First-principles data

HSE06 ΔSCF on r²SCAN geometries predicts that an In atom (with a share of the trapped electrons; neighbours O at 2.06, 2.11 and 2.13 Å; nearest metal In at 2.86 Å; 5.0 Å from the defect) at interstitial H (charge -1; as a hydroxyl; nearest metals Zn at 2.4 Å, In at 2.6 Å, In at 3.0 Å, Ga at 3.2 Å and Ga at 3.2 Å) in low-density amorphous InGaZnO₄ (5.24 g/cm³) (remark: not checked against measurements; a learned potential made the glass; metals trap two of the electrons, and in HSE06 such forms are almost never as stable as charge +1; includes a lasting rearrangement of the glass; without the cell's charged background, about 0.2 eV higher per unit of positive charge) has an In 3d core-level binding energy shift relative to the In average in the defect-free film of -0.07 eV.
r²SCAN+rVV10 predicts that the ferroelectric orthorhombic phase of HfO₂ with 75% Zr on cation sites, the dopants filling neighbouring cation layers perpendicular to [010] one after another (stress-free, Zr24Hf8O64 cell, single domain, axis 1 the long one and 3 along the polarization as counted from fluorite) (remark: not checked against measurements) has an elastic stiffness C44 of 90 GPa, an elastic stiffness C55 of 93 GPa and an elastic stiffness C66 of 131 GPa.
DFT-LDA predicts that AlN (wurtzite), Li content 4.17% and Ti content 8.33% of cation sites (stress-free, one quasi-random Al42Ti4Li2N48 cell, single domain) (remark: not checked against measurements) has an elastic stiffness C11 of 357 GPa, an elastic stiffness C12 of 140 GPa, an elastic stiffness C13 of 120 GPa, an elastic stiffness C33 of 309 GPa and an elastic stiffness C44 of 106 GPa.
one-shot HSE06 on r²SCAN+rVV10 orbitals and geometries predicts that an unsupported (001) nanosheet comprising 6 cationic layers of m-ZrO₂ (P21/c) (with 1 × (O replaced by 2 Cl) on each face per 27 Å² cell) (remark: not checked against measurements) has an E_surf (mean of both faces, relative to the crystal and free HCl and H2O at 0 K) of 0.64 J/m2, an excess energy over the bulk monoclinic (P21/c) polymorph and free HCl and H₂O molecules at 0 K of 177.8 meV per cation, an E(products) − E(reactants) per O replaced by 2 Cl when the clean slab reacts with HCl and liberates H₂O of -1.406 eV and an ionisation energy change ΔIE from the bare film (bulk band-edge reference, two-face average) of 0.78 eV.
r²SCAN+rVV10 gives an O atom (bonded to Al and 2 Ru of the surface) of reacted RuO4 (split into O2Ru (on Al and Ru) and 2 × O (on Al and Ru)) on pristine RuAl (110) facet (coverage 1.00 per nm²) (remark: other products may be lower) an oxygen–aluminum bond distance to the surface of 1.78 angstrom, a distance from O to the nearest surface Ru atom of 2.00 angstrom, a d_max(O–Ru) to the surface of 2.02 angstrom and a vertical distance above the highest heavy atom of the adsorbate-free surface of 1.1 angstrom.
r²SCAN on r²SCAN+rVV10 geometries predicts that intact adsorbed SbMe3 on clean Cu(111) surface (coverage 1.14 per nm²) has a Φ_(surface+adsorbate) of 3.67 eV.
r2SCAN meta-GGA gives an O-on-N substitution paired with an O-on-N substitution in w-AlN (in its lowest form at each charge) (remark: not checked against measurements) a relaxation volume of the defect with charge -2, electron chemical potential at the VBM of 10.1 Å³, a trace of the relaxation volume tensor for q = -2, EF at the CBM of -3.4 Å³, a sensitivity of the defect formation energy to biaxial tensile strain in the (001) plane, charge state -2, electron chemical potential at the VBM of -427 meV/% and a strain coefficient of the formation energy for uniaxial stress along [100], tension positive, charge state q = -2, EF = VBM of -152 meV/%.
rev-vdW-DF2 predicts that Al(N(CH3)2) adsorbed on W(110) has a smallest bond length between Al of the adsorbate and W of the surface of 2.52 angstrom, a smallest bond length between N of the adsorbate and W of the surface of 2.35 angstrom, an Al–N bond distance in the adsorbate of 1.90 angstrom and a C–N bond distance in the adsorbate of 1.48 angstrom.